[rVV10] HfSe3 (P21/m): formation energy from the elements = -1.0 eV/atom
[OFR2] Ti2W2GeSi (P4mm, No. 99) (remark: doubtful: it includes the strain energy of another functional's geometry): formation energy from the elements = -0.4 eV/atom
[HSE06] HfW2N3 (R32, No. 155) (remark: doubtful: it includes the strain energy of another functional's geometry): formation energy from the elements = -0.7 eV/atom
[AM05] In6SbAs5 (Cm, No. 8) (remark: doubtful: it includes the strain energy of another functional's geometry): formation energy from the elements = -0.1 eV/atom
[PBEsol] Mg3Ir2RhSi3 (P-62m, No. 189): formation energy from the elements = -0.5 eV/atom
[r2SCAN] RbIrS2 (R-3m, No. 166): formation energy from the elements = -0.8 eV/atom
[PET-OMAD-S (machine-learned potential)] Au7Pt (Fm-3m, No. 225): formation energy from the elements = 0.0 eV/atom
[r²SCAN+rVV10] RhCu (Amm2, No. 38): formation energy from the elements = 0.1 eV/atom
[PBEsol] Ba2Rh2Si3Ge3 (C2, No. 5): formation energy from the elements = -0.6 eV/atom
[PBEsol] Y2ScRh3 (P4/mmm, No. 123): formation energy from the elements = -0.8 eV/atom
[OFR2] LaYGaAl (F-43m): formation energy from the elements = -0.5 eV/atom
[HSE06] SrMgZn2Ge2 (P-3m1, No. 164): formation energy from the elements = -0.3 eV/atom